Calculated properties

## Fe3Ga2Si3 [P-1]
DFT-HSE06 results
size of the largest magnetic moment inside any iron atomic sphere: 1.78 μ_B

## KAsTeO6 [P312, #149]
DFT-r2SCAN results
ΔE(VB1–VB2): 0.01 eV

## MoNi3Zn2 [P4/mmm]
DFT-r2SCAN results
bare Drude plasma energy: 5.21 eV
minimum unscreened plasma energy over polarizations: 4.86 eV
lowest plasmon frequency: 13.43 eV
localized surface plasmon resonance quality factor −ε1/ε2 at 633 nm: 0.29
αs (opaque sample): 36 %
visible transmittance T_vis at a film thickness of 10 nm: 22 %

## Rh4GaSb [Cmcm, #63]
DFT-r2SCAN results
occupation n_5s per Sb atom: 1.5
occupied Sb 5s band center relative to the Fermi level: -10.82 eV
occupation n_5p per Sb atom: 3.1
occupied Sb 5p band center relative to the Fermi level: -5.03 eV

## MgCu3Zn9 [C2/m]
DFT-r2SCAN results
ε2^inter(0.5 eV): 122
ε2^inter(0.75 eV): 106
ε2^inter(1 eV): 88
ε2^inter(1.25 eV): 55
ε2^inter(1.5 eV): 42
ε2^inter(2 eV): 23

## Sc2Pd3Au4 [C2/m, #12]
DFT-r2SCAN results
absorption cross section per unit volume of a small sphere in water from 400 to 700 nm: 13 μm²/μm³
absorption cross section per unit volume of a small sphere in water from 700 to 1350 nm: 6.7 μm²/μm³

## Sc2MgAu4Zn [R-3m, #166]
DFT-r2SCAN results
occupation n_3d per Sc atom: 2.0
occupied Sc 3d band center relative to the Fermi level: -2.55 eV
occupation n_5d per Au atom: 9.7
occupied Au 5d band center relative to the Fermi level: -5.09 eV
occupation n_3d per Zn atom: 10
occupied Zn 3d band center relative to the Fermi level: -7.50 eV

## LiNpVO6 [P-1, #2]
DFT-r2SCAN results
V–O nearest-neighbor distance: 1.68 angstrom
Np–O nearest-neighbor distance: 1.78 angstrom
Li–O nearest-neighbor distance: 2.04 angstrom